Simulation summary

trigonal Ti2TaAl3 [P-3m1] | r2SCAN meta-GGA | ab-plane electron-phonon resistivity at room temperature 42.31 uOhm cm | c-axis electron-phonon resistivity at room temperature 31.09 uOhm cm | electron-phonon coupling strength λ 0.421 | mean free path le of conduction electrons at room temperature 4.429 nm
Sr2SiGeN4 [I-4] | r2SCAN meta-GGA | static k value 14.1